First-principles data

Sc2LiAlGa [Pmc21]
functional: HSE06
formation enthalpy: -0.39 eV per atom

Co2ZnSn4 [R-3m]
functional: r²SCAN
formation enthalpy: 0.04 eV per atom

Zr2RuPtGe2 [Pmc2_1, #26]
functional: PBEsol
formation enthalpy: -0.92 eV per atom

Sc5GeS5 [C2/m]
functional: PET-OMAD-S (machine-learned potential)
formation enthalpy: -1.82 eV per atom

AgCu4 [C2/m, #12]
functional: r²SCAN
formation enthalpy: 0.08 eV per atom

SnZnSe2 [P6_3mc, #186]
functional: rVV10
formation enthalpy: -0.43 eV per atom

Cs2Fe2I5Br [Cm]
functional: SCAN+rVV10
remark: doubtful: it includes the strain energy of another functional's geometry
formation enthalpy: -1.18 eV per atom

SrAl2Ge2O8 [P-3, #147]
functional: MACE-MPA-0 (machine-learned potential)
formation enthalpy: -2.63 eV per atom

Rh2MoO6 [P42/mnm]
functional: r²SCAN
formation enthalpy: -1.43 eV per atom

YLu7N4Bi4 [I-42m, #121]
functional: r²SCAN
formation enthalpy: -1.46 eV per atom

Ag3AuIn8 [Ibam, #72]
functional: SevenNet-l3i5 (machine-learned potential)
formation enthalpy: -0.08 eV per atom

Co3NiIn12 [Amm2, #38]
functional: PET-OMat-S (machine-learned potential)
formation enthalpy: -0.03 eV per atom